First-principles data

Within G0W0@ωB97X-D3(BJ)//ωB97X-D3(BJ), gaseous ReO2F3 (name: trifluorodioxorhenium) (remark: not checked against measurements) is found to have a binding energy of occupied level 1, counted from the highest, with levels of like energy grouped of 13.7 eV, a binding energy of occupied level 2, counted from the highest, with levels of like energy grouped of 14.3 eV, a binding energy of occupied level 3, counted from the highest, with levels of like energy grouped of 14.5 eV, a binding energy of occupied level 4, counted from the highest, with levels of like energy grouped of 15.1 eV, a binding energy of occupied level 5, counted from the highest, with levels of like energy grouped of 15.5 eV and a binding energy of occupied level 6, counted from the highest, with levels of like energy grouped of 15.9 eV.
gaseous MoCl4(NCMe)2 (name: bis(acetonitrile)tetrachloromolybdenum) was studied in G0W0@ωB97X-D3(BJ)//ωB97X-D3(BJ) (remark: not checked against measurements), where its binding energy of occupied level 1, counted from the highest, with levels of like energy grouped equals 8.1 eV, its binding energy of occupied level 2, counted from the highest, with levels of like energy grouped equals 9.3 eV, its binding energy of occupied level 3, counted from the highest, with levels of like energy grouped equals 9.8 eV, its binding energy of occupied level 4, counted from the highest, with levels of like energy grouped equals 10.3 eV, its binding energy of occupied level 5, counted from the highest, with levels of like energy grouped equals 10.6 eV and its binding energy of occupied level 6, counted from the highest, with levels of like energy grouped equals 11.1 eV.